{"formula": "Na2LiAlH6", "sg": "R-3, rhombohedral", "xc": "r2SCAN with spin–orbit coupling", "SOC-induced valence-band spin splitting [meV]": 0.00, "valence-band spin-splitting coefficient α [eV Å]": 0.00, "conduction band spin-splitting energy [meV]": 0.00, "conduction-band spin-splitting constant α [eV Å]": 0.00}
{"formula": "BiTiBO5", "sg": "C2/c, monoclinic", "xc": "r2SCAN meta-GGA", "E_form [eV/atom]": -2.40}
{"formula": "Na3Ag2Sn4", "sg": "C2/m, monoclinic", "xc": "r2SCAN meta-GGA", "volume-normalized absorption cross section of a small nanosphere in water (400–700 nm) [μm²/μm³]": 10, "volume-normalized absorption cross section of a small nanosphere in water (700–1350 nm) [μm²/μm³]": 4.5}
{"formula": "C5H4N2O5Pb", "sg": "P2_1/c, monoclinic", "xc": "r2SCAN+rVV10", "elastic tensor component C46 [GPa]": 8.8}